DFT (PBEsol) run on Sn2Si3 in R-3m finished: density of states within about 0.2 eV of the Fermi energy = 0.034 states/eV per atom
LAK run on monoclinic Ti-W compound TiW in P2_1/m, No. 11 finished: density of states within about 0.2 eV of the Fermi energy = 1.084 states/eV per atom, mean carrier speed at the Fermi energy = 3.301 10⁵ m/s
rSCAN run on tetragonal Zr-Nb-Pt compound ZrNb2Pt in P4_2/mmc, No. 131 finished: density of states within about 0.2 eV of the Fermi energy = 0.665 states/eV per atom
GFN1-xTB (tight binding) run on trigonal W3SSe5 in P3m1, No. 156 finished: density of states within about 0.2 eV of the Fermi energy = 0.263 states/eV per atom, modulus of rigidity (Hill average) = 41.80 GPa, Young's modulus (Voigt–Reuss–Hill average) = 102.9 GPa, C11 = 179.4 GPa, C12 = 10.70 GPa, C13 = 37.82 GPa
WC run on trigonal Sc2C (scandium carbide) in P-3m1, No. 164, +0.5% biaxial strain in the (0001) plane finished: density of states within about 0.2 eV of the Fermi energy = 0.933 states/eV per atom, mean carrier speed at the Fermi energy = 2.097 10⁵ m/s, energy relative to the unstrained structure = 0.723 meV/atom, direction-averaged in-plane stress σip (positive for tension) = 1.217 GPa
DFT (LDA) run on hexagonal Sc3PtZn3Si2 (scandium platinum zinc silicide) in P-62m, No. 189 finished: density of states within about 0.2 eV of the Fermi energy = 0.417 states/eV per atom
TASK run on orthorhombic Ti-Zr-Ga compound TiZr3Ga2 in Fmm2, No. 42, on the lattice of HfZr3Ga2 finished: density of states within about 0.2 eV of the Fermi energy = 0.957 states/eV per atom
DFT (r2SCAN) run on tetragonal Ti-In compound Ti3In in P4/mmm, No. 123 finished: density of states within about 0.2 eV of the Fermi energy = 1.282 states/eV per atom, mean carrier speed at the Fermi energy = 2.471 10⁵ m/s, ħω_p (directional average) = 3.702 eV, in-plane Drude plasma frequency = 4.262 eV, unscreened plasma frequency along c = 2.187 eV, direction-averaged resistivity scaling figure of merit (ρ0λ) = 10.57 10⁻¹⁶ Ω m²
DFT (PBEsol) run on orthorhombic Nb-W-Mo compound NbW2Mo3 in Amm2, No. 38 finished: density of states within about 0.2 eV of the Fermi energy = 0.480 states/eV per atom, modulus of rigidity (Hill average) = 127.1 GPa, Young's modulus (Voigt–Reuss–Hill average) = 330.9 GPa, ħω_p (directional average) = 7.600 eV, direction-averaged resistivity scaling figure of merit (ρ0λ) = 7.675 10⁻¹⁶ Ω m², Poisson's ratio νH in the Hill approximation = 0.301
vdW-DF3-opt2 run on hexagonal Nb4AuZnC2 (niobium gold zinc carbide) in P-6m2, No. 187, on the lattice of Nb4AuAlC2 finished: density of states within about 0.2 eV of the Fermi energy = 0.517 states/eV per atom
DFT (PBEsol) run on tetragonal Nb-Rh-Cu compound NbRh2Cu in P4/mmm, No. 123, on the lattice of ZrRh2Cu finished: density of states within about 0.2 eV of the Fermi energy = 0.282 states/eV per atom, mean carrier speed at the Fermi energy = 4.582 10⁵ m/s, ħω_p (directional average) = 3.660 eV, in-plane Drude plasma frequency = 3.760 eV, unscreened plasma frequency along c = 3.453 eV, direction-averaged resistivity scaling figure of merit (ρ0λ) = 22.04 10⁻¹⁶ Ω m²
PBEsol+D3(BJ) run on cubic Ca-Cd compound CaCd3 in Pm-3m, No. 221 finished: density of states within about 0.2 eV of the Fermi energy = 0.545 states/eV per atom, mean carrier speed at the Fermi energy = 8.053 10⁵ m/s
DFT (PBEsol) run on orthorhombic Ti-Ta-Ni-Al compound TiTaNi2Al4 in Pmm2, No. 25, -2% uniaxial strain along [001] finished: density of states within about 0.2 eV of the Fermi energy = 0.766 states/eV per atom, energy relative to the unstrained structure = 3.506 meV/atom, uniaxial stress (tension positive) = -3.688 GPa
hybrid DFT (HSE06) run on tetragonal Mo-Nb compound Mo5Nb3 in P4/mmm, No. 123, on the lattice of Ta5Nb3 finished: density of states within about 0.2 eV of the Fermi energy = 0.459 states/eV per atom
hybrid DFT (HSE06) run on cubic Ca-Li-Lu-In compound CaLiLuIn in F-43m, No. 216 finished: density of states within about 0.2 eV of the Fermi energy = 0.491 states/eV per atom, mean carrier speed at the Fermi energy = 4.997 10⁵ m/s, modulus of rigidity (Hill average) = 29.99 GPa, Young's modulus (Voigt–Reuss–Hill average) = 72.01 GPa, C11 = 65.38 GPa, C12 = 27.39 GPa
DFT (PBEsol) run on cubic FeSi (iron silicide) in Pm-3m, No. 221, +1% biaxial strain in the (111) plane finished: density of states within about 0.2 eV of the Fermi energy = 0.339 states/eV per atom, mean carrier speed at the Fermi energy = 1.599 10⁵ m/s, energy relative to the unstrained structure = 2.456 meV/atom, direction-averaged in-plane stress σip (positive for tension) = 3.900 GPa
BEEF-vdW run on trigonal HfSn2Te6 (hafnium tin telluride) in P-3m1, No. 164, +1% biaxial strain in the (0001) plane finished: density of states within about 0.2 eV of the Fermi energy = 0.371 states/eV per atom, energy relative to the unstrained structure = 1.479 meV/atom, direction-averaged in-plane stress σip (positive for tension) = 0.688 GPa
r²SCAN+SOC run on Nb8Ag in I4/mmm, +1% biaxial strain in the (001) plane finished: density of states within about 0.2 eV of the Fermi energy = 0.945 states/eV per atom
AM05 run on orthorhombic Hf-Zr-Co-Ni compound HfZrCoNi in Amm2, No. 38, -1% biaxial strain in the (001) plane finished: density of states within about 0.2 eV of the Fermi energy = 0.789 states/eV per atom, mean carrier speed at the Fermi energy = 3.018 10⁵ m/s
DFT (PBEsol) run on orthorhombic La-Cu-In compound La4CuIn3 in Pmm2, No. 25, +1% uniaxial strain along [010] finished: density of states within about 0.2 eV of the Fermi energy = 1.026 states/eV per atom, energy relative to the unstrained structure = 0.218 meV/atom, uniaxial stress (tension positive) = 0.268 GPa
hybrid DFT (HSE06) run on hexagonal InV4SiC2 in P-6m2, No. 187, on the lattice of V4InGaC2 finished: density of states within about 0.2 eV of the Fermi energy = 0.422 states/eV per atom
DFT (r2SCAN) run on orthorhombic TiVP (titanium vanadium phosphide) in Pmmn, No. 59 finished: density of states within about 0.2 eV of the Fermi energy = 0.581 states/eV per atom
hybrid DFT (HSE06) run on hexagonal LaAlSi (lanthanum aluminum silicide) in P-6m2, No. 187, on the lattice of LaAlGe finished: density of states within about 0.2 eV of the Fermi energy = 0.166 states/eV per atom
SG4 run on orthorhombic Au2HgTe2 (gold mercury telluride) in Pmmn, No. 59 (remark: doubtful) finished: density of states within about 0.2 eV of the Fermi energy = 0.386 states/eV per atom